Simulation summary

Within HISS, defect complex of an oxygen vacancy and an added fluorine atom near the a-ZrO2/a-Al2O3 heterointerface (5.2 Å from interface 1 on the amorphous Al2O3 side) (remark: one site in one model; a nearby site is lower; a lower state of another sort isn't counted; a lower structure may be missing; not checked against measurements) is found to have a DFT reaction energy of passivation against F2 molecules, E_F at mid-gap in amorphous ZrO2 (negative values exothermic) of -6.32 eV and a reaction energy of passivation by HF with release of 1/2 H2, Fermi level at midgap of amorphous ZrO2 (negative = exothermic) of -3.28 eV.
Within B3LYP-D4/C-PCM, the second transition state in the aqueous cleavage of the Si-F bond of Si(OH)3-F by OH⁻ (no further explicit waters, etchant at 1 mol/L, associative path; at this point: Si-F breaks) is found to have a Si–F(leaving group) distance of 2.333 angstrom and an imag. freq. (abs. value) of 171 1/cm.